- hydroxyl-covered α-Al2O3(1-102) bearing 4.1 bridging and 4.1 terminal OH per nm², C atom (bonded to 3 H and C; 1.6 Å above the adsorbate-free surface's top heavy atom) of intact adsorbed acetylacetone (enol), adsorption density 0.82 nm⁻²: HSE06 ΔSCF on r²SCAN+rVV10 geometries (remark: not checked against measurements; at best metastable, as a reacted form is lower) C 1s BE shift from Hacac vapor (reference atom: C bonded to 3 H and C, heavy-neighbor distance 1.49 Å) -1.00 eV
- a regular Ge-Ge bond near the interface of nitrided GeO2 on Ge(001), 1.1 Å into the Ge from interface 2, total charge 0, reaction: among the atoms of Ge-Ge + NH3, a step that breaks Ge-N, Ge-Ge and N-H and forms Ge-H, Ge-H, Ge-O and Ge-N: HSE06 (remark: one path at one site in one model; a more direct path may be much lower; an end point may not be fully relaxed; more than one step, with one saddle converged; the path dips below its start; not checked against measurements) forward barrier height 1.87 eV